At the EAM (force field) level, ZrAl(11-20) [P-6m2] (d_slab = 6.1 Å) shows a surface energy per unit area of 1.31 J/m2.

At the DFT (LDA) level, Al2GaLi3O6(100) [C2/m] (d_slab = 4.3 Å) (remark: doubtful: it includes the strain energy of another functional's geometry) shows a surface energy per unit area of 2.41 J/m2.

According to optB88-vdW, Cr2Nb2CN(110) [P4mm] (d_slab = 4.3 Å) (remark: doubtful: it includes the strain energy of another functional's geometry) has a surface energy per unit area of 2.27 J/m2.

At the r2SCAN+rVV10 level, RuMgN2(11-20) [R3m] (d_slab = 4.9 Å) (remark: doubtful: it includes the strain energy of another functional's geometry) shows a surface energy per unit area of 1.06 J/m2.